Calculations on the band of the O-H stretch of weakly hydrogen-bonded OH bonded to Si and Y (one mode per cell) at the reacting site after the step Y-O-H* + HfCl4 → Y-O-HfCl3* + HCl (earlier: YCp3 binds at O-H and loses Cp as CpH, then H2O replaces the grafted group's Cp with OH, releasing CpH (twice)) on α-cristobalite SiO2(101) with 4.9 single silanols per nm² (1.6 nm² cell) with DFT-PBEsol (remark: another conformer than in r2SCAN+rVV10; one OH had gained or lost an atom beforehand, which the equation doesn't show; the product may have lower forms) yield a d_avg of the bonds involved in the stretching mode of 0.991 angstrom.